Simulation summary

compound & symmetry & method & remark & formation energy [eV/atom] \\
\hline
CaWF6 & Fm-3m & MS-PBEl & - & -2.69 \\
Ir3PtGa4 & P4/mmm & LDA & doubtful: it includes the strain energy of another functional's geometry & -0.44 \\
Li3LuBr6 & R3 & SevenNet-l3i5 (machine-learned potential) & - & -1.74 \\
CuBiO$_{2}$ & C2/m & SevenNet-l3i5 (machine-learned potential) & - & -0.88 \\